DFT results

tetragonal Bi₂BrLaO₄ [P4/mmm] was studied in DFT-r2SCAN, where its mean atomic volume equals 18.6 Å^3/atom. Within DFT-r2SCAN, monoclinic HfMoS₈Sn₂ [C2/m] is found to have a mean atomic volume of 23.1 Å^3/atom.